ZrKSe2F (P21/m, monoclinic), hydrogen in an interstitial position (H_i) | the study of a defect (r2SCAN+rVV10, against HSE06's band edges) | formation energy of interstitial H⁺ at the valence-band top 0.10 eV | defect's formation energy in mid-gap, under the growth that favours it 1.07 eV
vacancy-ordered double perovskite ZrRb2I6, hydrogen in an interstitial position (H_i) | the study of a defect (r2SCAN+rVV10, against HSE06's band edges) | formation energy of interstitial H⁺ at the valence-band top 0.49 eV | defect's formation energy in mid-gap, under the growth that favours it 1.76 eV
HgPbP14 (mercury lead phosphide) (Pnma, orthorhombic), hydrogen in an interstitial position (H_i) | the study of a defect (r2SCAN, against HSE06's band edges) | formation energy of interstitial H⁺ at the valence-band top 0.27 eV | defect's formation energy in mid-gap, under the growth that favours it 1.28 eV
Ca2BiF (calcium bismuth fluoride) (P21/c, monoclinic), hydrogen in an interstitial position (H_i) | the study of a defect (r2SCAN+rVV10, against HSE06's band edges) | formation energy of interstitial H⁺ at the valence-band top 0.55 eV